Computed values

r2SCAN+rVV10 run on alpha-cristobalite SiO2 (101) surface carrying 4.9 × 10¹⁴ single silanols/cm², gain peak (mostly the antisymmetric N-C stretch of CH3 bonded to N; the higher in wavenumber of 2 such) in the infrared difference spectrum (after less before, reacting groups only, field normal to the surface, 20 cm-1 line width) of the step Hf-O-H* + SiH(NMe2)3 → Hf-O-SiH(NMe2)2* + HNMe2 (earlier: HfCl4 binds at O-H and loses Cl as HCl, then H2O replaces the grafted group's Cl with OH, releasing HCl (three times)), 1.6 nm² surface cell (remark: such values missed their lab check in r2SCAN+rVV10; the product may have lower forms) finished: band position (harmonic approximation) = 1204 cm-1
r²SCAN run on θ-alumina, interstitial H atom (H_i), charge +1, Cs symmetry, local vibrational mode: the 2nd highest of 2, a bend or wag of H across its bond to O finished: harmonic wavenumber ν̃ = 1074 cm-1, harmonic wavenumber after ¹⁶O → ¹⁸O isotopic substitution of one oxygen atom 0.97 Å from the defect's hydrogen = 1071 cm-1
r²SCAN run on gallium nitride, Fe–B defect pair (Fe_Ga–B_Ga), charge 0, C1 symmetry, local vibrational mode: the 5th highest of 7, in a phonon gap (remark: its lab check passed, but had no case like this) finished: harmonic wavenumber ν̃ = 458 cm-1, harmonic wavenumber ν̃ after ¹¹B → ¹⁰B isotope substitution of the defect boron atom = 462 cm-1
GGA-PBEsol run on amorphous InGaZnO4 surface with 6.9 OH groups per nm², band of the bend of OH bonded to Ga and In (the lower in wavenumber of 2 such; one mode per cell) at the reacting site after the step O-GaMe2* + H2O → O-GaMe(OH)* + CH4 (earlier: GaMe3 binds at O-H and loses Me as CH4), 1.2 nm² surface cell (remark: such values missed their lab check in r2SCAN+rVV10; one small patch, and a learned potential made the glass; the product may have lower forms) finished: band position (harmonic approximation) = 788 cm-1
HSE06 at r2SCAN's lattice run on hexagonal lanthanum oxide, substitutional Al on the La site (Al_La), charge +1, C1 but nearly Cs symmetry, local vibrational mode: the 2nd highest of 4 (remark: its lab check passed, but had no case like this) finished: harmonic wavenumber ν̃ = 673 cm-1
GGA-PBEsol run on bare Mo(110), band of the skeletal bend at Si bonded to three F and Mo (mixed with the Mo-F stretch of F bonded to Mo and Si; the lower in wavenumber of 2 such; one mode per cell) at the reacting site before the step F* + SiF3* → SiF4 (earlier: SiF4 dissociates at its bond to F), 1.1 nm² cell (remark: such values missed their lab check in r2SCAN+rVV10) finished: band position (harmonic approximation) = 300 cm-1
RPBE at r2SCAN's lattice run on zinc-blende GaAs in F-43m, As on Ga's site next to interstitial H, charge -1, C3v symmetry, local vibrational mode: the 2nd highest of 2, a bend or wag of H across its bond to As, 2-fold degenerate finished: harmonic wavenumber for a supercell of 64 lattice sites with single-k-point sampling = 719 cm-1
r2SCAN+rVV10 run on β-Si3N4(0001) surface terminated with 6.0 NH2 and 6.0 NH per nm², band of the umbrella of CH3 bonded to N (2 modes per cell) at the reacting site after the step N-Hf(NH2)(NMe2)2* + NH3 → N-Hf(NH2)2(NMe2)* + HNMe2 (earlier: Hf(NMe2)4 binds at N-H and loses NMe2 as HNMe2, then NH3 replaces the grafted group's NMe2 with NH2, releasing HNMe2), 1.5 nm² surface cell (remark: such values missed their lab check in r2SCAN+rVV10; the product may have lower forms) finished: intensity-weighted ⟨ν̃_harm⟩ = 1446 cm-1, harmonic vibrational frequency upon H-to-D isotopic substitution = 1101 cm-1
r2SCAN+rVV10 run on Si(001)-2×1 with all other surface sites capped by H, band of the rock of SiH3 bonded to Si (mixed with the motion of the slab's own bonds; Si-Cl stretch of Cl bonded to Si; 2 modes per cell) at the reacting site after the step SiH3Cl(g) → SiH3* + Cl* (at the two atoms of one dimer (bare Si and bare Si)), 2.4 nm² surface cell (remark: the product may have lower forms) finished: intensity-weighted ⟨ν̃_harm⟩ = 529 cm-1, harmonic vibrational frequency upon H-to-D isotopic substitution = 467 cm-1
r2SCAN+rVV10 run on Ru(0001), with a quarter layer of O in hcp hollows (2×2), band of the rock of CH3 bonded to C (mixed with the twist of CH2 bonded to C and two Ru; the 4th highest in wavenumber of 4 such; one mode per cell) at the reacting site after the step ZnEt2 → ZnEt* + Et*, 1.0 nm² cell (remark: such values missed their lab check in r2SCAN+rVV10; the product may have lower forms) finished: band position (harmonic approximation) = 874 cm-1, harmonic vibrational frequency upon H-to-D isotopic substitution = 632 cm-1
r²SCAN run on β-silicon carbide, H–O defect pair (H_i–O_C), 3C polytype, charge +1, C2v symmetry, local vibrational mode: the 2nd highest of 3 finished: harmonic wavenumber ν̃ = 1236 cm-1, harmonic wavenumber for a supercell of 90 lattice sites with single-k-point sampling = 1239 cm-1, ω_harm (¹⁶O→¹⁸O at defect O) = 1231 cm-1
r²SCAN run on HfO2 in Pca21, N on O's site next to Zr on Hf's site, charge +1, at a 3-fold site of O, C1 symmetry, local vibrational mode: the only one (remark: its lab check passed, but had no case like this; the structure may be metastable in r2SCAN; may lie within the host's longitudinal optical band) finished: harmonic wavenumber ν̃ = 801 cm-1
r2SCAN+rVV10 run on pristine Ir(111), gain peak (mostly the rock of CH3 bonded to C) in the infrared difference spectrum (after less before, reacting groups only, field normal to the surface, 20 cm-1 line width) of the step ZnEt2 → ZnEt* + Et*, 1.0 nm² surface cell (remark: such values missed their lab check in r2SCAN+rVV10; noisy force constants; the product may have lower forms) finished: band position (harmonic approximation) = 1135 cm-1